HNMe2 adsorbed on Si(100)-(2×1), with one OH and one H on each dimer, and every OH on the same side of the row, coverage 0.85 per nm², intact / HSE06-D3//r2SCAN+rVV10 (remark: not checked against measurements) / E$_{ads}$ (negative for stable adsorption) -0.84 eV
C$_{2}$H$_{6}$ adsorbed on Si$_{0.5}$Ge$_{0.5}$(100) terminated by OH at every dimer Si and H at every dimer Ge, on alternating sides of the row, molecularly adsorbed at 0.82 per nm² / HSE06-D3//r2SCAN+rVV10 (remark: not checked against measurements; one random arrangement of the alloy) / E$_{ads}$ (negative for stable adsorption) -0.26 eV
RuCp2 adsorbed on a free monolayer of MoS2, with one top S in 16 missing, molecularly adsorbed at 0.72 per nm² / rev-vdW-DF2//r2SCAN+rVV10 (remark: not checked against measurements; the gap nearly closes, so it's sensitive to the cell and method) / E$_{ads}$ (negative for stable adsorption) -0.52 eV
GaCl$_{3}$/β-Si$_{3}$N$_{4}$(0001) with 6.0 NH$_{2}$ and 6.0 NH per nm², molecularly adsorbed at 0.67 per nm² / rev-vdW-DF2//r2SCAN+rVV10 (remark: not checked against measurements; counts from the monomer, though the vapour can be largely dimers) / E$_{ads}$ (negative for stable adsorption) -1.85 eV
1,2,4-triazole adsorbed on amorphous SiO2 with 4.1 Si-CH3 per nm², molecularly adsorbed at 0.69 per nm² / r2SCAN+rVV10 (remark: not checked against measurements; one small patch, and a learned potential made the glass) / E$_{ads}$ (negative for stable adsorption) -0.75 eV
atomic Cl adsorbed on bare monoclinic HfO$_{2}$($\bar{1}$11), 0.76/nm² coverage / RPBE-D3//r2SCAN+rVV10 (remark: not checked against measurements) / E$_{ads}$ (negative for stable adsorption) -1.31 eV / binding energy relative to ½ Cl$_{2}$ (negative = more stable than ½ Cl$_{2}$) -0.01 eV
NH$_{3}$ on θ-TaN(0001) carrying a complete NH overlayer in the lattice sites of the next N layer, molecularly adsorbed at 1.12 per nm² / RPA@PBEsol//r2SCAN+rVV10 (remark: not checked against measurements; an idealized termination) / E$_{ads}$ (negative for stable adsorption) -0.15 eV
Rh(acac)(cod) adsorbed on Rh(111) precovered with 2.5 CH3 per nm², 1.57 nm² cell, acac: acetylacetonate, cod: 1,5-cyclooctadiene / rev-vdW-DF2 (remark: this method missed its lab check on clean surfaces; the layer rearranges into a higher form than its reference, and a lower one may exist; the search may have missed a lower arrangement of the layer) / adsorption energy (negative values indicate binding) -2.51 eV / adsorption energy difference from the bare surface (positive if weaker) 0.17 eV